Computed values

HSE06 on r2SCAN geometries run on Ga2O3 in the amorphous phase, Ga atom (bonded to 4 O at 1.84 to 1.93 Å), melt-quench model no. 4, without defects (remark: such values missed their lab check; a learned potential made the glass) finished: quadrupole interaction constant C_Q of the ⁷¹Ga nucleus = -18.4 MHz
r2SCAN-D4//ωB97X-D3(BJ) run on gas-phase dissociative electron attachment e⁻ + Ir(thd) → Ir + thd⁻, thd: 2,2,6,6-tetramethyl-3,5-heptanedionato (remark: not checked against measurements; includes a large, rough spin-orbit shift) finished: thermochemical threshold Eth(0 K) = 0.72 eV
r2SCAN+rVV10 run on bare RuAl(110), C atom (in C11H22HfN3; bonded to H and 2 C, and to Ru of the surface; one of 2 alike) of reacted HfCp(NMe2)3 (split into C11H22HfN3 (on Al and Ru) and H (on Ru)), coverage 1.00 per nm² (remark: other products may be lower) finished: C–H bond length = 1.09 Å, minimum C–C bond length = 1.41 Å, largest bond length d(C–C) = 1.46 Å, d(C–Ru_surf) = 2.38 Å, vertical position with respect to the top non-H surface atom prior to adsorption = 2.2 Å
r2SCAN+rVV10 run on dried amorphous SiO2, with strained, exposed Si and 1.4 free OH per nm², reaction SiH3Cl → SiH3* + Cl* (opening one of the surface's Si-O bonds), 1.45 nm² cell (remark: one patch of a glass that a learned potential made; the slab has a lower form) finished: newly formed Si-O bond length in the product = 1.66 Å, newly formed Cl-Si bond length in the product = 2.05 Å
r2SCAN+rVV10 run on wurtzite Al0.67Sc0.33N:Be (12.5% of cation sites) with compensating N vacancies (4.17% of N sites), stress-free, Al26Sc16Be6N46 SQS supercell, one configuration, monodomain (remark: not checked against measurements) finished: piezoelectric modulus e33 = 2.80 C/m2, piezoelectric modulus e31 = -0.55 C/m2, piezoelectric modulus e15 = -0.16 C/m2, e31,f piezoelectric coefficient of a substrate-clamped film = -2.44 C/m2
harmonic transition-state theory on rev-vdW-DF2 run on dissociation of SiHN(C(CH3)(NCH(CH3)2))(CH(CH3)2)* into SiN(C(CH3)(NCH(CH3)2))(CH(CH3)2)* and H* on Co/Si-terminated CoSi2(110) (remark: this method missed its lab check on barriers; the saddle has no imaginary mode on a rigid slab; the surface itself rearranges) finished: log10(kf/s⁻¹) at 200 °C = 7.2, log10(kf/s⁻¹) at 300 °C = 8.4, log10(kf/s⁻¹) at 400 °C = 9.2, log10 of the reverse rate coefficient in s⁻¹ per surface site at 300 °C, for unit coverages of the reacting species = 3.0
r2SCAN-D4//ωB97X-D3(BJ) run on reactant complex (RC) for the insertion reaction SiH(CH3)3 + SiH2 → CH3SiH2SiH(CH3)CH3 in the gas phase, calculated as a singlet (remark: not checked against measurements) finished: enthalpy relative to the separated reactants at 298 K = -88.3 kJ mol⁻¹
rev-vdW-DF2//r2SCAN+rVV10 run on bare TiN(100), reaction RuO4 → RuO3* + O* at a full inhibitor layer of ethanol (bound by EtOH → C2H5O* + ½ H2; 6.7 per nm²), 1.78 nm² cell (remark: not checked against measurements; a surface atom is drawn up, over an unknown barrier) finished: reaction energy from the separated reactants to the adsorbed products = -2.62 eV